Calculated properties

When PdNi2O4 (Cmmm) (at 600 K) is calculated with r2SCAN+U, the frequency below which heat is carried (50%) is 90 cm-1 and the frequency below which heat is carried (90%) is 276 cm-1.

When mobile electrons in SnTiY2O7 (Imma) is calculated with r2SCAN + SOC, the Seebeck coefficient at 900 K (doping 1e+18 per cm³) is -780 μV/K, the Seebeck coefficient at 900 K (doping 1e+19 per cm³) is -582 μV/K, the Seebeck coefficient at 900 K (doping 1e+20 per cm³) is -385 μV/K and the Seebeck coefficient at 900 K (doping 1e+21 per cm³) is -202 μV/K.

We ran DFT-r2SCAN on alpha-GaO2H (at 600 K) and found that its lattice thermal conductivity is 5.6 W/(m K), its isotopically pure lattice thermal conductivity is 5.6 W/(m K), its lattice thermal conductivity in 100 nm grains is 4.5 W/(m K), its lattice thermal diffusivity is 1.4 mm²/s, its isochoric heat capacity is 4.02 MJ/(m³ K) and its heat capacity weighted anharmonic linewidth percent of frequency is 4.7.

When Ba2P2TeO9 (P-1) (at 600 K) is calculated with DFT-r2SCAN, the median free path (heat carriers) is 9.5 nm, the median speed (heat carriers) is 2.4 km/s and the median lifetime (heat carriers) is 3.2 ps.

We ran r2SCAN + SOC on mobile electrons in ZrSrSe3 (Pnma) (remark: The undoped crystal's own electrons and holes change the coefficient by 10 μV/K or more up to 10¹⁹ per cm³ at 600 K and up to 10¹⁹ at 900 K, and the second set's often at heavier doping and lower temperature too. Those values hang on the gap, and on giving electrons and holes the same relaxation time. r2SCAN usually makes a gap too narrow. HSE06 gives these bands a gap of 0.69 eV) and found that its Seebeck coefficient at 600 K (doping 1e+18 per cm³) is -176 μV/K, its Seebeck coefficient at 600 K (doping 1e+19 per cm³) is -333 μV/K, its Seebeck coefficient at 600 K (doping 1e+20 per cm³) is -163 μV/K and its Seebeck coefficient at 600 K (doping 1e+21 per cm³) is -39 μV/K.

We ran r2SCAN+rVV10 on CsBiSiS4 (P21/c) and found that its rms displacement at 298 K (Si, a) is 0.115 Å, its rms displacement at 298 K (Si, b) is 0.111 Å, its rms displacement at 298 K (Si, c) is 0.105 Å, its rms displacement at 298 K (S, a) is 0.128 Å, its rms displacement at 298 K (S, b) is 0.128 Å and its rms displacement at 298 K (S, c) is 0.125 Å.

We ran r2SCAN and r2SCAN+rVV10 on Sr2GeS4 (Ama2) and found that its electronic permittivity is 4.67, its ionic permittivity is 5.65, its refractive index is 2.16, its birefringence is 0.066, its reflectance below the gap is 0.135 and its electronic polarisability is 23.4 Å³ per formula unit.

We ran DFT-r2SCAN on HfSc2Ag2S6 (P-31m) and found that its rms displacement along one axis at 0 K (Ag) is 0.059 Å, its rms displacement along one axis at 0 K (Sc) is 0.047 Å, its rms displacement along one axis at 0 K (Hf) is 0.034 Å and its rms displacement along one axis at 0 K (S) is 0.050 Å.

When CsBC3BrF9 (P213) is calculated with DFT-r2SCAN (remark: without LO-TO splitting), the top optical phonon is 1262 cm-1.

When WTe2 (P-6m2) is calculated with r2SCAN + SOC (remark: The undoped crystal's own electrons and holes change the coefficient by 10 μV/K or more up to 10¹⁹ per cm³ at 900 K, and the second set's often at heavier doping and lower temperature too. Those values hang on the gap, and on giving electrons and holes the same relaxation time. r2SCAN usually makes a gap too narrow. HSE06 gives these bands a gap of 0.97 eV), the undoped Seebeck coefficient with scattering by density of states (600 K) is 384 μV/K and the undoped Seebeck coefficient with scattering by density of states (900 K) is 226 μV/K.

We ran DFT-r2SCAN on CdO (P63/mmc) (remark: may be too low, without LO-TO splitting) and found that its highest phonon frequency is 482 cm-1.

When AuGaS2 (Cc) is calculated with DFT-r2SCAN, the largest shear thickness coupling k2 is 1.7 %, the largest clamped film e31f is 0.23 C/m² and the largest harvesting figure is 0.65 GPa.

We ran r2SCAN+U on LuVO3 (Pnma) and found that its rms displacement at 298 K (O, a) is 0.070 Å, its rms displacement at 298 K (O, b) is 0.076 Å and its rms displacement at 298 K (O, c) is 0.072 Å.

We ran DFT-r2SCAN on PuSr2NaO6 (P21/c) and found that its rms displacement along one axis at 0 K (Na) is 0.061 Å, its rms displacement along one axis at 0 K (Sr) is 0.042 Å, its rms displacement along one axis at 0 K (Pu) is 0.026 Å and its rms displacement along one axis at 0 K (O) is 0.062 Å.

When CrPdO4 (Cmmm) is calculated with DFT-r2SCAN (remark: may be too low, without LO-TO splitting), the highest phonon frequency is 772 cm-1.

When valence-band holes in SiTe (Cm) is calculated with HSE06 + SOC, the Seebeck coefficient at 900 K (doping 1e+18 per cm³) is 305 μV/K, the Seebeck coefficient at 900 K (doping 1e+19 per cm³) is 480 μV/K, the Seebeck coefficient at 900 K (doping 1e+20 per cm³) is 292 μV/K and the Seebeck coefficient at 900 K (doping 1e+21 per cm³) is 116 μV/K.

When AuRb6I3Br2 (C2/m) is calculated with r2SCAN+rVV10, the isochoric specific heat at 298 K is 0.237 J/(g K).

When ZnSe (R3m) is calculated with DFT-r2SCAN (remark: signs depend on the cell's orientation), the piezoelectric stress coefficient (e15) is -0.02 C/m², the piezoelectric stress coefficient (e22) is 0.00 C/m², the piezoelectric stress coefficient (e31) is -0.02 C/m² and the piezoelectric stress coefficient (e33) is 0.01 C/m².

We ran r2SCAN+rVV10 on Tl2HgSnSe4 (I-42m) (remark: without LO-TO splitting) and found that its top optical phonon is 237 cm-1.

We ran DFT-r2SCAN on Tb2SrS4 (Pnma) and found that its strongest infrared line is 184 cm-1, its strongest infrared line's intensity is 1174 km/mol, its total infrared intensity is 3331 km/mol and its highest polar longitudinal frequency is 351 cm-1.

We ran r2SCAN+rVV10 on Bi2AgF12 (P-1) and found that its energy of formation is -1.87 eV/atom.

We ran DFT-r2SCAN on GaZn2O2N (Cmc21) and found that its powder d is 3.50 pm/V, its largest d with pump and harmonic polarised alike is 6.78 pm/V and its Miller ratio is 0.069 pm/V.

When MnZn3F8 (Cm) is calculated with r2SCAN+U, the mean on site force constant (Zn) is 177 N/m, the mean on site force constant (Mn) is 182 N/m and the mean on site force constant (F) is 107 N/m.

We ran PBEsol + SOC on ZrHf2N2 (R-3m) and found that its phonon energy below which half of the resistivity at 77 K lies is 15 meV.

When V5TlS8 (Cm) is calculated with DFT-r2SCAN, the isochoric specific heat at 298 K is 0.435 J/(g K).

We ran DFT-r2SCAN on Sr2NF (Fd-3m) and found that its isochoric specific heat at 298 K is 0.438 J/(g K).

When Ti4CN3 (Pm-3m) is calculated with DFT-r2SCAN, the mean linear thermal expansion (100 K) is 2.3 ppm/K, the mean linear thermal expansion (200 K) is 5.4 ppm/K, the mean linear thermal expansion (300 K) is 7.1 ppm/K, the mean linear thermal expansion (400 K) is 8.0 ppm/K, the mean linear thermal expansion (500 K) is 8.5 ppm/K and the mean linear thermal expansion (700 K) is 9.0 ppm/K.

When FePO4·H2O (C2/c) is calculated with r2SCAN+U, the theoretical band gap is 2.34 eV.

We ran DFT-r2SCAN on CaScO(BO3) (Pnma) and found that its nearest neighbours (B–O) is 1.37 Å, its nearest neighbours (Sc–O) is 2.07 Å and its nearest neighbours (Ca–O) is 2.31 Å.

When Na2CoGeO4 (Pc) is calculated with r2SCAN+U, the net moment is 0.38 μB/atom.

We ran r2SCAN + SOC on valence-band holes in NaKSe (Pnma) and found that its Seebeck coefficient at 600 K (doping 1e+18 per cm³) is 709 μV/K, its Seebeck coefficient at 600 K (doping 1e+19 per cm³) is 511 μV/K, its Seebeck coefficient at 600 K (doping 1e+20 per cm³) is 316 μV/K and its Seebeck coefficient at 600 K (doping 1e+21 per cm³) is 137 μV/K.

We ran r2SCAN+rVV10 and r2SCAN on Cd2TeS (P3m1) and found that its mean electronic permittivity is 6.68.